Task: estimate the DFT-r2SCAN result for caesium hexatantalate (Cs8Ta6O19) (I4/m, No. 87).
Answer: bulk modulus 27 GPa

Q: What does DFT-r2SCAN give for intermetallic LiMg2Cu3 (P6_3/mmc, No. 194)?
A: The bulk modulus is 76 GPa.

Q: What does DFT-r2SCAN give for yttrium cobalt germanide (YCoGe2) (Cmcm, No. 63)?
A: The bulk modulus is 115 GPa.

Q: What does DFT-r2SCAN give for tin vanadium oxide (SnVO2) (R-3m, No. 166)?
A: The bulk modulus is 133 GPa.

Q: What does DFT-r2SCAN give for V7Fe17Ga4Al4 (I4/mmm)?
A: The bulk modulus is 152 GPa.

Q: What does DFT-r2SCAN give for Zr6AlO (R-3)?
A: The bulk modulus is 114 GPa.

Q: What does DFT-r2SCAN give for cesium palladium carbide (Cs2PdC2) (P-3m1, No. 164)?
A: The bulk modulus is 32 GPa.

Q: What does r²SCAN+rVV10 give for GeIrSe (P2_1/c, No. 14)?
A: The bulk modulus is 154 GPa.